Computed values

Calculations on cubic Cl6 Cs2 Rh1 in Fm3̄m with r2SCAN+rVV10 yield a formation energy per atom of -1.6 eV per atom.
With r²SCAN, we obtain for cubic Al3 Fe5 in Im3̄m a formation energy per atom of -0.1 eV per atom.
Calculations on monoclinic La3 Sn1 Te2 in C2/c with r2SCAN+rVV10 yield a formation energy per atom of -1.6 eV per atom.
With r²SCAN, we obtain for orthorhombic Cr5 Ru1 Ta6 in Immm a formation energy per atom of -0.1 eV per atom.
Calculations on tetragonal Hf1 In4 Mg3 in I4/mmm with r²SCAN yield a formation energy per atom of -0.1 eV per atom.
Calculations on tetragonal Cs1 Eu2 K1 Sb2 in P4mm with r2SCAN+rVV10 yield a formation energy per atom of -0.9 eV per atom.
With r2SCAN+rVV10, we obtain for rhombohedral As1 Li1 Na1 Rb1 in R3m a formation energy per atom of -0.6 eV per atom.
Calculations on tetragonal Fe1 Mo1 Ni14 in P4/mmm with r²SCAN yield a formation energy per atom of 0.0 eV per atom.
Calculations on orthorhombic Ag1 Au2 Ba1 In3 Y2 in Amm2 with r²SCAN yield a formation energy per atom of -0.6 eV per atom.
With r2SCAN+rVV10, we obtain for CH6N2 in P21/c a formation energy per atom of -0.1 eV per atom.
Calculations on rhombohedral Mn1 Sc2 Zn16 in R3m with r²SCAN yield a formation energy per atom of -0.2 eV per atom.
Calculations on orthorhombic S2 Sb1 Sr4 in Cmcm with r2SCAN+rVV10 yield a formation energy per atom of -1.8 eV per atom.